Computed values

| Crystal | Space group | System | Functional | Result |
|---|---|---|---|---|
| TaWS$_4$ | - | two-dimensional crystal | DFT (r2SCAN) | vacuum work function 5.98 eV |
| Hf2ZrC3 | P-3m1 | (10-10) surface, 5.7 Å film | DFT (PBE) | DOS near E$_F$ (about ±0.2 eV) 0.675 states/eV per atom |
| vacancy-ordered double perovskite Cs$_2$SnBr$_6$ | Fm-3m, #225 | - | DFT (PBEsol) | calculated band-gap energy 1.27 eV |
| HfZr$_3$Al$_{12}$ | Amm2, #38 | - | SevenNet-0 (machine-learned potential) | energy relative to the composition-weighted average of ZrAl$_3$ and HfAl$_3$ in their Fmmm forms 0.317 meV per atom |